At the HSE level, ScZrZn4Ga2 (P-6m2, hexagonal) (remark: doubtful: it includes the strain energy of another functional's geometry) shows a ΔEf of -0.2 eV per atom. According to vdW-DF2, MgHg5S2Te4 (P3m1) has a ΔEf of -0.1 eV per atom. According to r2SCAN+D3(BJ), Al2B2P3As (P3m1) (remark: doubtful: it includes the strain energy of another functional's geometry) has a ΔEf of -0.2 eV per atom. At the LDA level, CuYTe2 (I-42d) (remark: doubtful: it includes the strain energy of another functional's geometry) shows a ΔEf of -0.6 eV per atom. According to GGA-PBEsol, potassium hexafluorotantalate (KTaF6) (P4_2/mcm, tetragonal) has a ΔEf of -3.3 eV per atom. At the LAK level, CdLa2SiO6 (R-3) shows a ΔEf of -3.1 eV per atom. Experimentally, HgS (P3221) has a formation enthalpy of -13.9 kcal/mol, or -0.3014 eV/atom (cinnabar (red)). At the PET-MAD-S 1.6+D3(BJ) (machine-learned potential) level, α-mercury sulfide shows a ΔEf of -0.3 eV per atom. According to SOGGA, Al5P3As2 (I-4m2) has a ΔEf of -0.4 eV per atom. At the r2SCAN+rVV10+SOC level, Hg3ZnSe4 (I-42m, tetragonal) shows a ΔEf of -0.4 eV per atom. According to GGA-PBEsol, ZrCoCuZn (F-43m, cubic) has a ΔEf of -0.2 eV per atom. According to r²SCAN, TaIrZn (Imm2, orthorhombic) has a ΔEf of -0.4 eV per atom. At the PBEsol+SOC level, LaAuAgGe2 (I-4m2, tetragonal) (remark: doubtful: it includes the strain energy of another functional's geometry) shows a ΔEf of -0.6 eV per atom. At the HSE level, La2PSb (P4/mmm, tetragonal) shows a ΔEf of -1.6 eV per atom. According to vdW-DF2, WAgGa (P4/nmm, tetragonal) (remark: doubtful: it includes the strain energy of another functional's geometry) has a ΔEf of 0.3 eV per atom. According to GGA-PBEsol, K4Pd2S3O3 (Cm) has a ΔEf of -0.7 eV per atom. According to SCAN+rVV10, RuRh3 (P4/mmm) (remark: doubtful: it includes the strain energy of another functional's geometry) has a ΔEf of 0.0 eV per atom. According to SevenNet-0 (machine-learned potential), delafossite copper aluminum oxide (R-3m, rhombohedral) has a ΔEf of -2.1 eV per atom. At the r2SCAN+D3(BJ)-ATM level, Mo4InC2As (P-6m2, hexagonal) shows a ΔEf of -0.1 eV per atom. According to GGA-PBEsol, BaSr2In3Sn3H3 (R3, rhombohedral) has a ΔEf of -0.5 eV per atom. At the RPA@r2SCAN level, LiCdPO4 (I-4, tetragonal) shows a ΔEf of -2.2 eV per atom. At the r2SCAN+D3(BJ) level, Ga4Al3N5AsP (Cm, monoclinic) (remark: doubtful: it includes the strain energy of another functional's geometry) shows a ΔEf of -0.7 eV per atom. According to r2SCAN+D3(BJ), CdMg4SSe4 (I-4m2, tetragonal) (remark: doubtful: it includes the strain energy of another functional's geometry) has a ΔEf of -1.4 eV per atom. At the TM level, VTiGe (P-62m, hexagonal) (remark: doubtful: it includes the strain energy of another functional's geometry) shows a ΔEf of -0.5 eV per atom. At the r²SCAN level, ZrTi3Cu4 (P4mm, tetragonal) shows a ΔEf of -0.1 eV per atom.